Simulation summary

r2SCAN+rVV10 predicts that a 4-atom Co cluster on bare monoclinic ZrO2(-111) (lowest flat-lying form) has a shortest Co-Co distance within the cluster of 2.27 Å, a shortest distance to a surface O atom of 1.87 Å, a net Bader charge on the cluster of 0.53 e, a net Hirshfeld spin moment on the cluster of 8.1 μB and an adhesion energy against the free cluster frozen in this shape (positive if bound) of 5.38 eV. r2SCAN+rVV10 predicts that a 5-atom Co cluster on β-Si3N4(10-10) with 4.5 NH2 and 4.5 NH per nm² (lowest flat-lying form) (remark: may include a change of the surface itself; the flat form isn't level) has a shortest Co-Co distance within the cluster of 2.20 Å, a shortest distance to a surface N atom of 2.06 Å, a net Bader charge on the cluster of 0.03 e, a net Hirshfeld spin moment on the cluster of 9.2 μB and an adhesion energy against the free cluster frozen in this shape (positive if bound) of 3.12 eV.